We ran HISS on HfBi3 (Cmcm) and found that its volume is 27.5 Å³ per atom.